Calculated properties

(11$\bar{2}$0) wurtzite AlP surface (space group P6$_{3}$mc), 11.6 Å thick by PBEsol => electron affinity 4.05 eV
monoclinic InAu$_{5}$Sb$_{2}$ (space group P2$_{1}$/m) by r2SCAN => unit-cell parameter a 4.914 Å, b-axis lattice constant 12.30 Å, unit-cell edge length c 5.922 Å
triclinic SnSiGe$_{2}$ (space group P1) by HSE06 => computed largest spacing between adjacent energy levels near the Fermi level 0.687 eV, computed occupied-unoccupied gap 0.687 eV
trigonal Ti$_{3}$Cu$_{4}$Ge$_{2}$ (space group P31m), neutral germanium on the copper site (12-fold site), relative to the pure elements, supercell of 27 atoms by PET-MAD-S 1.6 (machine-learned potential) => E$_{f}$ 0.37 eV
rhombohedral Hg$_{2}$Zn$_{6}$S$_{5}$Se$_{3}$ (space group R3m), neutral selenium on the sulfur site (site 1 of 5), relative to the pure elements, supercell of 48 atoms by optPBE-vdW (remark: doubtful: it includes the strain energy of another functional's geometry) => E$_{f}$ 0.25 eV
(100) orthorhombic Fe$_{3}$Ir surface (space group Pmmn), 8.0 Å thick by MS-PBEl => magnetic moment per atom 1.51 μB/atom
cubic Sr$_{2}$FeNbO$_{6}$ (space group Fm$\bar{3}$m), zinc-for-iron substitution, substitution level 1/4 by HSE06 (remark: not the ground state) => computed largest spacing between adjacent energy levels near the Fermi level 2.015 eV, computed occupied-unoccupied gap 0.000 eV, total spin moment m$_{s}$ of the cell 14 Bohr magnetons, highest spin moment of any atom 4.101 Bohr magnetons; vs lab value: undoped Sr2FeNbO6 (cubic double perovskite, Fm-3m): band gap 2.06 eV
rhombohedral Mg$_{2}$Fe$_{3}$P (space group R$\bar{3}$m), neutral magnesium on the iron site, 24-atom simulation cell by HSE06 (remark: not the ground state) => highest spin moment of any atom 2.829 Bohr magnetons